Relaxed structures from a DFT study of C on Si's site next to interstitial H in SiGe (F-43m)

They can include metastable forms and reference structures, such as a clean host or a free molecule. Learned potentials proposed many of the starting structures, and made any amorphous part.

A periodic cell (CGe108HSi107, charge -1), relaxed in HSE06:
217
Lattice="-0.0001 0 -16.6403 16.6402 0 0.0001 0 -16.6402 0" pbc="T T T"
Ge 16.636 -5.56 -16.637
Ge 2.756 -2.785 -16.623
Ge 13.854 -2.778 -16.637
Ge 16.629 -0.017 -16.623
Si 12.474 -15.255 -15.257
Si 6.852 -15.231 -15.341
Si 4.183 -12.561 -15.342
Si 9.69 -12.488 -15.273
Si 15.262 -12.488 -15.259
Si 1.397 -9.725 -15.264
Si 6.926 -9.724 -15.273
Si 12.478 -9.713 -15.26
Si 4.159 -6.94 -15.257
Si 9.701 -6.935 -15.26
Si 15.252 -6.947 -15.252
Si 6.926 -4.152 -15.259
Si 12.467 -4.162 -15.252
Si 9.689 -1.376 -15.264
Si 1.356 -15.249 -15.223
Si 1.378 -4.176 -15.245
Si 4.165 -1.418 -15.223
Si 15.238 -1.396 -15.245
Ge 8.26 -16.626 -13.928
Ge 5.544 -13.869 -13.87
Ge 11.08 -13.866 -13.879
Ge 2.787 -11.154 -13.928
Ge 8.319 -11.095 -13.877
Ge 13.87 -11.098 -13.877
Ge 0.005 -8.338 -13.872
Ge 5.547 -8.334 -13.879
Ge 11.094 -8.32 -13.875
Ge 2.77 -5.56 -13.862
Ge 13.863 -5.551 -13.869
Ge 8.316 -5.544 -13.877
Ge 11.076 -2.769 -13.871
Ge 16.634 -2.779 -13.861
Ge 2.756 -0.017 -13.856
Ge 13.854 -0.004 -13.862
Ge 16.617 -13.872 -13.844
Ge 5.542 -2.797 -13.844
Si 4.153 -15.261 -12.485
Si 9.673 -15.256 -12.513
Si 15.24 -15.264 -12.467
Si 1.392 -12.488 -12.489
Si 6.933 -12.481 -12.487
Si 12.479 -12.486 -12.49
Si 4.158 -9.74 -12.513
Si 9.706 -9.708 -12.489
Si 15.254 -9.716 -12.481
Si 1.385 -6.947 -12.479
Si 6.927 -6.934 -12.49
Si 12.478 -6.936 -12.482
Si 4.15 -4.174 -12.467
Si 9.698 -4.159 -12.481
Si 15.249 -4.165 -12.476
Si 1.378 -1.396 -12.464
Si 6.926 -1.381 -12.489
Si 12.467 -1.388 -12.478
Ge 5.543 -16.638 -11.093
Ge 11.075 -16.634 -11.105
Ge 2.775 -13.87 -11.093
Ge 8.316 -13.867 -11.099
Ge 13.863 -13.868 -11.09
Ge 0.01 -11.098 -11.097
Ge 5.547 -11.097 -11.099
Ge 11.098 -11.092 -11.104
Ge 2.779 -8.339 -11.105
Ge 8.321 -8.316 -11.104
Ge 13.87 -8.322 -11.096
Ge 0.002 -5.551 -11.09
Ge 5.546 -5.551 -11.09
Ge 11.092 -5.544 -11.096
Ge 2.77 -2.778 -11.081
Ge 8.316 -2.764 -11.097
Ge 13.863 -2.771 -11.09
Ge 16.636 -0.003 -11.081
Si 1.39 -15.255 -9.7
Si 6.931 -15.251 -9.706
Si 12.48 -15.255 -9.707
Si 4.163 -12.483 -9.706
Si 9.712 -12.479 -9.717
Si 15.263 -12.486 -9.706
Si 1.393 -9.713 -9.705
Si 6.934 -9.701 -9.717
Si 12.483 -9.708 -9.71
Si 4.159 -6.934 -9.707
Si 9.706 -6.93 -9.71
Si 15.255 -6.936 -9.705
Si 1.385 -4.162 -9.693
Si 6.927 -4.15 -9.706
Si 12.478 -4.159 -9.705
Si 4.159 -1.384 -9.7
Si 9.701 -1.381 -9.705
Si 15.252 -1.388 -9.693
Ge 2.782 -16.632 -8.308
Ge 8.319 -16.633 -8.314
Ge 13.878 -16.634 -8.301
Ge 0.012 -13.866 -8.307
Ge 5.55 -13.863 -8.312
Ge 11.1 -13.864 -8.326
Ge 2.78 -11.095 -8.314
Ge 8.326 -11.088 -8.334
Ge 13.877 -11.092 -8.325
Ge 0.008 -8.32 -8.321
Ge 5.55 -8.314 -8.326
Ge 11.097 -8.316 -8.324
Ge 2.779 -5.535 -8.301
Ge 8.321 -5.536 -8.325
Ge 13.87 -5.544 -8.319
Ge 0.005 -2.769 -8.303
Ge 5.548 -2.761 -8.307
Ge 11.094 -2.766 -8.32
Si 15.286 -15.256 -6.9
Si 4.166 -15.248 -6.914
Si 9.712 -15.241 -6.938
Si 1.406 -12.488 -6.916
Si 6.947 -12.467 -6.94
Si 12.491 -12.479 -6.939
Si 4.173 -9.702 -6.938
Si 9.711 -9.702 -6.938
Si 15.263 -9.707 -6.933
Si 1.393 -6.935 -6.927
Si 6.934 -6.923 -6.939
Si 12.483 -6.93 -6.932
Si 9.706 -4.151 -6.933
Si 15.255 -4.159 -6.925
Si 4.158 -4.128 -6.9
Si 1.397 -1.376 -6.915
Si 6.926 -1.367 -6.916
Si 12.478 -1.381 -6.927
Ge 8.329 -13.858 -5.556
Ge 5.556 -11.085 -5.555
Ge 11.107 -11.088 -5.553
Ge 8.326 -8.306 -5.553
Ge 0.06 -16.626 -5.487
Ge 5.577 -16.596 -5.512
Ge 11.088 -16.633 -5.545
Ge 13.872 -13.867 -5.543
Ge 2.818 -13.837 -5.512
Ge 0.01 -11.095 -5.545
Ge 2.78 -8.326 -5.545
Ge 13.877 -8.316 -5.548
Ge 0.01 -5.543 -5.542
Ge 5.547 -5.541 -5.543
Ge 11.098 -5.537 -5.548
Ge 8.319 -2.763 -5.545
Ge 13.87 -2.764 -5.542
Ge 2.787 -2.713 -5.487
Si 12.479 -15.251 -4.157
Si 9.714 -12.467 -4.173
Si 15.26 -12.481 -4.159
Si 1.406 -9.724 -4.153
Si 6.947 -9.7 -4.173
Si 12.491 -9.701 -4.161
Si 4.163 -6.935 -4.157
Si 9.712 -6.923 -4.161
Si 15.263 -6.934 -4.154
Si 1.392 -4.151 -4.152
Si 6.933 -4.153 -4.159
Si 12.479 -4.15 -4.154
Si 9.69 -1.367 -4.152
Si 15.262 -1.381 -4.152
Si 1.474 -15.231 -4.079
Si 6.904 -15.142 -4.13
Si 4.271 -12.511 -4.13
Si 4.183 -1.299 -4.079
Ge 8.286 -16.596 -2.804
Ge 13.867 -16.639 -2.77
Ge 0.003 -13.869 -2.771
Ge 11.086 -13.863 -2.777
Ge 2.818 -11.128 -2.804
Ge 8.329 -11.085 -2.783
Ge 13.872 -11.097 -2.773
Ge 0.012 -8.334 -2.774
Ge 5.55 -8.328 -2.777
Ge 11.1 -8.314 -2.776
Ge 13.863 -5.551 -2.773
Ge 2.775 -5.547 -2.77
Ge 8.317 -5.541 -2.773
Ge 5.544 -2.771 -2.771
Ge 11.08 -2.762 -2.774
Ge 16.617 -2.796 -2.769
Ge 2.85 -16.564 -2.565
Ge 5.402 -14.012 -2.628
Si 6.904 -12.51 -1.498
Si 15.259 -15.261 -1.379
Si 9.688 -15.248 -1.392
Si 1.474 -12.561 -1.409
Si 12.479 -12.483 -1.39
Si 4.166 -9.726 -1.393
Si 9.712 -9.702 -1.399
Si 15.286 -9.74 -1.384
Si 1.39 -6.94 -1.386
Si 6.931 -6.935 -1.39
Si 12.48 -6.933 -1.385
Si 4.153 -4.155 -1.379
Si 15.24 -4.174 -1.376
Si 9.673 -4.128 -1.384
Si 1.356 -1.418 -1.392
Si 12.474 -1.384 -1.385
Si 6.852 -1.299 -1.409
C 3.573 -15.84 -0.8
H 2.935 -16.478 -0.162
Ge 5.338 -16.564 -0.076
Ge 2.85 -14.075 -0.076
Ge 11.082 -16.632 -0.008
Ge 13.867 -13.87 -0.002
Ge 8.286 -13.837 -0.044
Ge 0.06 -11.154 -0.014
Ge 5.577 -11.128 -0.045
Ge 11.088 -11.095 -0.007
Ge 2.782 -8.332 -0.008
Ge 8.319 -8.326 -0.007
Ge 13.878 -8.339 -0.006
Ge 5.544 -5.547 -0.002
Ge 11.075 -5.535 -0.006
Ge 8.26 -2.713 -0.014

A periodic cell (CGe108HSi107, charge +1), relaxed in HSE06:
217
Lattice="-0.0001 0 -16.6403 16.6402 0 0.0001 0 -16.6402 0" pbc="T T T"
Ge 5.574 -16.618 -16.618
Ge 11.093 -16.638 -16.638
Ge 8.33 -13.859 -16.636
Ge 2.795 -13.84 -16.618
Ge 5.554 -11.083 -16.636
Ge 2.776 -8.321 -16.638
Ge 0.021 -5.549 -16.638
Ge 13.864 -2.753 -16.638
Si 1.427 -15.252 -15.252
Si 12.495 -15.259 -15.259
Si 9.718 -12.476 -15.251
Si 15.262 -12.49 -15.259
Si 1.388 -9.706 -15.253
Si 6.937 -9.696 -15.251
Si 12.485 -9.708 -15.254
Si 4.154 -6.918 -15.259
Si 9.705 -6.929 -15.254
Si 15.256 -6.928 -15.252
Si 6.923 -4.152 -15.259
Si 12.486 -4.157 -15.252
Si 1.387 -4.068 -15.318
Si 9.708 -1.385 -15.253
Si 15.345 -1.387 -15.318
Si 4.162 -1.346 -15.252
Si 6.955 -15.237 -15.237
Si 4.176 -12.458 -15.237
Ge 8.33 -16.636 -13.859
Ge 0.007 -13.878 -13.878
Ge 5.557 -13.857 -13.857
Ge 11.105 -13.87 -13.87
Ge 2.777 -11.083 -13.859
Ge 8.325 -11.089 -13.867
Ge 13.872 -11.101 -13.873
Ge 0.004 -8.317 -13.869
Ge 5.544 -8.309 -13.87
Ge 11.093 -8.321 -13.872
Ge 2.766 -5.497 -13.916
Ge 8.313 -5.542 -13.873
Ge 13.869 -5.545 -13.865
Ge 0.001 -2.772 -13.861
Ge 5.535 -2.766 -13.878
Ge 11.097 -2.77 -13.869
Ge 13.917 -0.007 -13.916
Ge 2.795 -16.618 -13.84
Si 9.718 -15.251 -12.476
Si 15.262 -15.259 -12.49
Si 4.176 -15.237 -12.458
Si 1.394 -12.488 -12.488
Si 6.941 -12.473 -12.473
Si 12.485 -12.481 -12.481
Si 4.162 -9.696 -12.476
Si 9.709 -9.705 -12.48
Si 15.258 -9.711 -12.487
Si 1.39 -6.905 -12.508
Si 6.932 -6.928 -12.481
Si 12.479 -6.935 -12.485
Si 4.155 -4.152 -12.49
Si 9.703 -4.156 -12.487
Si 15.254 -4.159 -12.479
Si 1.394 -1.38 -12.482
Si 6.926 -1.379 -12.487
Si 12.508 -1.384 -12.508
Ge 5.555 -16.636 -11.083
Ge 2.777 -13.859 -11.083
Ge 8.325 -13.867 -11.089
Ge 13.872 -13.873 -11.101
Ge 0.003 -11.102 -11.102
Ge 5.546 -11.089 -11.089
Ge 11.094 -11.096 -11.096
Ge 2.771 -8.303 -11.104
Ge 8.318 -8.32 -11.096
Ge 13.865 -8.328 -11.103
Ge 0.002 -5.546 -11.099
Ge 5.54 -5.542 -11.101
Ge 11.086 -5.549 -11.103
Ge 2.775 -2.769 -11.096
Ge 8.312 -2.771 -11.102
Ge 13.867 -2.772 -11.099
Ge 0.005 0.001 -11.096
Ge 11.111 -0.003 -11.104
Si 1.388 -15.253 -9.706
Si 6.937 -15.251 -9.696
Si 12.485 -15.254 -9.708
Si 4.162 -12.476 -9.696
Si 9.709 -12.48 -9.705
Si 15.258 -12.487 -9.711
Si 1.392 -9.715 -9.715
Si 6.934 -9.705 -9.705
Si 12.48 -9.71 -9.71
Si 4.16 -6.929 -9.708
Si 9.703 -6.934 -9.71
Si 15.254 -6.942 -9.721
Si 1.389 -4.16 -9.713
Si 6.927 -4.156 -9.711
Si 12.472 -4.159 -9.721
Si 4.161 -1.385 -9.706
Si 9.699 -1.381 -9.715
Si 15.253 -1.385 -9.713
Ge 2.776 -16.638 -8.321
Ge 0.004 -13.869 -8.317
Ge 5.544 -13.87 -8.308
Ge 11.093 -13.872 -8.321
Ge 2.771 -11.104 -8.303
Ge 8.318 -11.096 -8.319
Ge 13.865 -11.103 -8.328
Ge 5.542 -8.321 -8.321
Ge 11.087 -8.326 -8.326
Ge 16.633 -8.334 -8.334
Ge 13.853 -5.561 -8.344
Ge 2.774 -5.54 -8.321
Ge 8.31 -5.549 -8.328
Ge -0.001 -2.774 -8.332
Ge 5.544 -2.77 -8.317
Ge 11.08 -2.781 -8.334
Ge 8.31 -0.003 -8.303
Ge 13.873 0.001 -8.32
Si 1.397 -6.956 -6.956
Si 15.243 -4.17 -6.967
Si 12.458 -1.376 -6.955
Si 4.154 -15.259 -6.918
Si 9.706 -15.254 -6.928
Si 15.256 -15.252 -6.928
Si 1.39 -12.508 -6.905
Si 6.932 -12.481 -6.928
Si 12.479 -12.486 -6.935
Si 4.16 -9.708 -6.929
Si 9.703 -9.71 -6.934
Si 15.254 -9.721 -6.941
Si 6.928 -6.935 -6.935
Si 12.473 -6.94 -6.94
Si 4.162 -4.157 -6.928
Si 9.692 -4.159 -6.941
Si 1.384 -1.39 -6.944
Si 6.906 -1.384 -6.905
Ge 13.853 -8.344 -5.561
Ge 11.07 -5.561 -5.561
Ge 16.598 -5.593 -5.593
Ge 13.821 -2.816 -5.593
Ge 0.021 -16.638 -5.549
Ge 2.766 -13.916 -5.497
Ge 8.313 -13.873 -5.542
Ge 13.869 -13.866 -5.544
Ge 0.002 -11.099 -5.546
Ge 5.54 -11.101 -5.542
Ge 11.086 -11.103 -5.549
Ge 2.774 -8.321 -5.54
Ge 8.31 -8.328 -5.549
Ge 5.548 -5.545 -5.544
Ge 2.776 -2.753 -5.549
Ge 8.314 -2.772 -5.546
Ge 5.498 -0.007 -5.497
Ge 11.093 0.001 -5.54
Si 6.923 -15.259 -4.152
Si 12.486 -15.252 -4.157
Si 4.155 -12.49 -4.152
Si 9.703 -12.487 -4.156
Si 15.254 -12.479 -4.159
Si 1.389 -9.713 -4.16
Si 6.927 -9.711 -4.156
Si 12.472 -9.721 -4.159
Si 15.243 -6.967 -4.17
Si 4.162 -6.928 -4.157
Si 9.692 -6.942 -4.159
Si 1.42 -4.225 -4.225
Si 6.935 -4.159 -4.159
Si 12.447 -4.17 -4.17
Si 9.7 -1.385 -4.16
Si 15.189 -1.353 -4.225
Si 1.387 -15.318 -4.068
Si 4.096 -1.387 -4.068
Ge 16.317 -3.097 -3.097
Ge 13.865 -16.638 -2.752
Ge 0.001 -13.861 -2.772
Ge 5.535 -13.878 -2.766
Ge 11.097 -13.869 -2.77
Ge 2.775 -11.096 -2.769
Ge 8.312 -11.102 -2.771
Ge 13.867 -11.099 -2.772
Ge -0.001 -8.332 -2.774
Ge 5.544 -8.317 -2.77
Ge 11.08 -8.334 -2.78
Ge 13.821 -5.593 -2.816
Ge 2.776 -5.549 -2.753
Ge 8.314 -5.546 -2.772
Ge 5.553 -2.772 -2.772
Ge 11.082 -2.774 -2.774
Ge 8.318 0.001 -2.769
Ge 2.686 -0.087 -2.542
H 0.955 -1.819 -1.818
Si 9.708 -15.253 -1.385
Si 15.345 -15.318 -1.387
Si 1.394 -12.482 -1.38
Si 6.926 -12.488 -1.379
Si 12.508 -12.508 -1.384
Si 4.161 -9.706 -1.385
Si 9.699 -9.715 -1.381
Si 15.253 -9.713 -1.385
Si 12.458 -6.956 -1.376
Si 1.384 -6.944 -1.389
Si 6.906 -6.905 -1.384
Si 9.7 -4.16 -1.385
Si 15.189 -4.225 -1.353
Si 4.096 -4.068 -1.387
Si 6.932 -1.38 -1.38
Si 12.47 -1.39 -1.389
Si 4.162 -15.252 -1.346
C 1.593 -1.181 -1.18
Ge 2.687 -2.542 -0.087
Ge 0.231 -0.087 -0.087
Ge 13.917 -13.916 -0.007
Ge 0.005 -11.096 0.001
Ge 11.111 -11.104 -0.003
Ge 8.31 -8.303 -0.003
Ge 13.873 -8.321 0.001
Ge 5.498 -5.497 -0.007
Ge 11.093 -5.54 0.001
Ge 8.318 -2.769 0.001

A periodic cell (CGe108HSi107, net moment 1 μB), relaxed in HSE06:
217
Lattice="-0.0001 0 -16.6403 16.6402 0 0.0001 0 -16.6402 0" pbc="T T T"
Ge 5.578 -16.616 -16.615
Ge 8.333 -13.859 -16.638
Ge 2.798 -13.835 -16.615
Ge 5.555 -11.081 -16.638
Si 12.497 -15.262 -15.262
Si 9.72 -12.477 -15.252
Si 15.262 -12.491 -15.261
Si 1.388 -9.703 -15.255
Si 6.937 -9.694 -15.252
Si 12.486 -9.708 -15.258
Si 4.152 -6.916 -15.262
Si 9.705 -6.928 -15.258
Si 15.259 -6.923 -15.262
Si 6.923 -4.152 -15.261
Si 12.491 -4.155 -15.262
Si 1.387 -4.063 -15.328
Si 9.711 -1.386 -15.255
Si 15.351 -1.387 -15.328
Si 1.43 -15.239 -15.239
Si 6.96 -15.236 -15.236
Si 4.178 -12.454 -15.236
Si 4.175 -1.343 -15.239
Ge 8.333 -16.638 -13.859
Ge 0.007 -13.873 -13.873
Ge 5.557 -13.857 -13.857
Ge 11.107 -13.872 -13.872
Ge 2.776 -11.081 -13.859
Ge 8.325 -11.089 -13.869
Ge 13.871 -11.101 -13.876
Ge -0.001 -8.314 -13.874
Ge 5.542 -8.307 -13.872
Ge 11.092 -8.322 -13.876
Ge 2.762 -5.493 -13.921
Ge 8.312 -5.543 -13.876
Ge 13.869 -5.545 -13.872
Ge 0.002 -2.771 -13.865
Ge 5.541 -2.766 -13.873
Ge 11.1 -2.774 -13.874
Ge 13.921 -0.012 -13.921
Ge 2.798 -16.616 -13.835
Si 9.72 -15.253 -12.477
Si 15.262 -15.261 -12.491
Si 4.178 -15.236 -12.454
Si 1.394 -12.486 -12.486
Si 6.941 -12.473 -12.473
Si 12.486 -12.483 -12.482
Si 4.161 -9.694 -12.477
Si 9.709 -9.705 -12.481
Si 15.257 -9.711 -12.49
Si 1.387 -6.904 -12.511
Si 6.931 -6.928 -12.482
Si 12.478 -6.936 -12.49
Si 4.153 -4.152 -12.491
Si 9.703 -4.157 -12.49
Si 15.254 -4.159 -12.483
Si 1.393 -1.38 -12.482
Si 6.928 -1.38 -12.486
Si 12.51 -1.386 -12.511
Ge 5.555 -16.638 -11.081
Ge 2.776 -13.859 -11.081
Ge 8.325 -13.869 -11.089
Ge 13.871 -13.876 -11.101
Ge 0 -11.105 -11.105
Ge 5.545 -11.089 -11.089
Ge 11.094 -11.097 -11.097
Ge 2.767 -8.303 -11.105
Ge 8.317 -8.32 -11.097
Ge 13.863 -8.327 -11.105
Ge 11.087 -5.551 -11.105
Ge 0 -5.546 -11.099
Ge 5.538 -5.543 -11.101
Ge 2.773 -2.77 -11.094
Ge 8.308 -2.773 -11.105
Ge 13.868 -2.774 -11.099
Ge 0.003 -0.001 -11.094
Ge 11.111 -0.006 -11.105
Si 1.388 -15.255 -9.703
Si 6.937 -15.253 -9.694
Si 12.486 -15.258 -9.708
Si 4.161 -12.477 -9.694
Si 9.709 -12.482 -9.705
Si 15.257 -12.49 -9.711
Si 1.389 -9.722 -9.722
Si 6.932 -9.705 -9.705
Si 12.48 -9.711 -9.711
Si 4.156 -6.928 -9.708
Si 9.703 -6.934 -9.711
Si 15.251 -6.942 -9.721
Si 1.386 -4.16 -9.709
Si 6.924 -4.157 -9.711
Si 12.472 -4.163 -9.721
Si 4.159 -1.386 -9.703
Si 9.691 -1.385 -9.722
Si 15.254 -1.388 -9.709
Ge -0.001 -13.874 -8.314
Ge 5.542 -13.872 -8.307
Ge 11.092 -13.876 -8.322
Ge 2.767 -11.105 -8.302
Ge 8.317 -11.097 -8.32
Ge 13.863 -11.106 -8.327
Ge 5.538 -8.322 -8.322
Ge 11.088 -8.326 -8.326
Ge 16.632 -8.346 -8.346
Ge 8.308 -5.551 -8.327
Ge 13.857 -5.556 -8.338
Ge 2.769 -5.545 -8.318
Ge 5.54 -2.774 -8.314
Ge 11.067 -2.781 -8.346
Ge 16.637 -2.777 -8.322
Ge 2.77 -0.003 -8.314
Ge 8.309 -0.006 -8.302
Ge 13.869 -0.005 -8.318
Si 1.382 -6.969 -6.969
Si 15.242 -4.172 -6.951
Si 12.445 -1.391 -6.969
Si 4.152 -15.262 -6.916
Si 9.705 -15.258 -6.927
Si 15.259 -15.262 -6.923
Si 1.387 -12.512 -6.904
Si 6.931 -12.483 -6.928
Si 12.478 -12.491 -6.935
Si 4.156 -9.708 -6.927
Si 9.703 -9.711 -6.934
Si 15.251 -9.721 -6.942
Si 6.923 -6.936 -6.935
Si 12.474 -6.94 -6.94
Si 4.152 -4.155 -6.923
Si 9.692 -4.163 -6.942
Si 1.381 -1.392 -6.93
Si 6.902 -1.386 -6.904
Ge 11.087 -11.106 -5.55
Ge 8.308 -8.327 -5.55
Ge 13.857 -8.338 -5.556
Ge 11.076 -5.556 -5.556
Ge 16.622 -5.598 -5.598
Ge 13.816 -2.792 -5.598
Ge 2.762 -13.921 -5.493
Ge 8.312 -13.876 -5.543
Ge 13.869 -13.872 -5.545
Ge 0 -11.099 -5.546
Ge 5.538 -11.101 -5.543
Ge 2.769 -8.318 -5.545
Ge 5.542 -5.545 -5.545
Ge 2.762 -2.768 -5.53
Ge 8.314 -2.774 -5.546
Ge 0.005 -0.012 -5.53
Ge 5.493 -0.012 -5.493
Ge 11.096 -0.005 -5.545
Si 6.923 -15.261 -4.152
Si 12.491 -15.262 -4.155
Si 4.153 -12.491 -4.152
Si 9.703 -12.49 -4.157
Si 15.254 -12.483 -4.159
Si 1.386 -9.71 -4.16
Si 6.924 -9.711 -4.157
Si 12.472 -9.721 -4.162
Si 15.242 -6.951 -4.172
Si 4.152 -6.923 -4.155
Si 9.692 -6.942 -4.162
Si 1.374 -4.225 -4.225
Si 6.931 -4.159 -4.159
Si 12.462 -4.172 -4.172
Si 9.704 -1.388 -4.16
Si 15.188 -1.399 -4.225
Si 1.387 -15.328 -4.063
Si 4.086 -1.387 -4.063
Ge 16.394 -3.02 -3.02
Ge 0.002 -13.865 -2.771
Ge 5.541 -13.873 -2.766
Ge 11.1 -13.874 -2.774
Ge 2.773 -11.094 -2.77
Ge 8.309 -11.105 -2.773
Ge 13.868 -11.099 -2.773
Ge 5.54 -8.314 -2.774
Ge 11.068 -8.346 -2.781
Ge 16.637 -8.322 -2.777
Ge 13.816 -5.598 -2.792
Ge 2.762 -5.53 -2.768
Ge 8.314 -5.546 -2.773
Ge 5.549 -2.771 -2.771
Ge 11.091 -2.777 -2.777
Ge 8.32 -0.001 -2.77
Ge 13.884 -0.012 -2.768
Ge 2.702 -0.072 -2.523
H 1.003 -1.771 -1.771
Si 9.711 -15.255 -1.386
Si 15.351 -15.328 -1.387
Si 1.393 -12.482 -1.38
Si 6.928 -12.486 -1.38
Si 12.51 -12.512 -1.386
Si 4.159 -9.703 -1.386
Si 9.692 -9.722 -1.385
Si 15.254 -9.71 -1.388
Si 12.445 -6.969 -1.391
Si 1.382 -6.93 -1.392
Si 6.902 -6.904 -1.386
Si 9.704 -4.16 -1.388
Si 15.189 -4.225 -1.399
Si 4.086 -4.063 -1.387
Si 6.932 -1.38 -1.38
Si 12.484 -1.392 -1.392
Si 4.175 -15.239 -1.343
C 1.64 -1.134 -1.134
Ge 2.702 -2.524 -0.072
Ge 0.25 -0.072 -0.072
Ge 13.921 -13.921 -0.011
Ge 0.004 -11.094 0
Ge 11.111 -11.105 -0.006
Ge 2.77 -8.314 -0.003
Ge 8.309 -8.303 -0.006
Ge 13.869 -8.318 -0.005
Ge 0.005 -5.53 -0.012
Ge 5.493 -5.493 -0.011
Ge 11.096 -5.545 -0.005
Ge 8.32 -2.77 0
Ge 13.884 -2.768 -0.012
Ge 11.1 -0.003 -0.003
